DFT results

SrSO4 (strontium sulfate) [No. 181] / r²SCAN / average vibrational frequency of the strontium atoms 137 1/cm / average vibrational frequency of the sulfur atoms 688 1/cm / average vibrational frequency of the oxygen atoms 501 1/cm
HfZr2Pd4Sb4 (hafnium zirconium palladium antimonide) [No. 121], at 300 K / r²SCAN / upper cut-off frequency enclosing 50% of the integrated spectral thermal conductivity κ(ω) for 100 nm grains 56 1/cm / upper cut-off frequency enclosing 90% of the integrated spectral thermal conductivity κ(ω) for 100 nm grains 131 1/cm